O3Pt4S [No. 121] was studied in AM05 (remark: doubtful: it includes the strain energy of another functional's geometry), where its ΔH_mix relative to PtS (P42/mmc) and PtO (P42/mmc) equals 8.135 meV/atom.